Computed values

PtSO₄ (platinum(II) sulfate) (space group No. 15)
functional: HSE06
theoretical energy band gap: 3.76 eV